L12 Pt3Ti, uniaxial strain ∥ [001]: -0.5% | DFT-LDA | ⟨v_F⟩: 2.346 10⁵ m/s
intermetallic Fe3Ni [P4/mmm] | GGA-PBEsol (remark: doubtful) | ⟨v_F⟩: 2.252 10⁵ m/s
HfPo [P63/mmc] | N12 | ⟨v_F⟩: 2.261 10⁵ m/s
intermetallic VAu [P21/m] | GGA-PBEsol (remark: doubtful) | ⟨v_F⟩: 3.191 10⁵ m/s